At the r²SCAN level, Y5Ga2As [I4/mcm] shows a formation energy of -0.78 eV per atom.
According to r²SCAN, La14InAl [P4/mmm] has a formation energy of -0.13 eV per atom.